Crystal & Symmetry & System & Theory & Remark & Top optical phonon [cm⁻¹] \\
\hline
KNaBa$_{2}$Br$_{6}$ & R3 & +1.5% biaxial strain in the (0001) plane, other dimensions held & DFT (PBEsol) & without LO-TO splitting & 128 \\
copper aluminum selenide & P4$_{2}$/m & +1.5% biaxial strain in the (001) plane & SOGGA & without LO-TO splitting & 430 \\
B2 MnPd & - & - & HSE03 & not the ground state; without LO-TO splitting & 195 \\
Li$_{2}$H$_{6}$PtO$_{6}$ & P$\bar{3}$ & - & BEEF-vdW & without LO-TO splitting & 3641 \\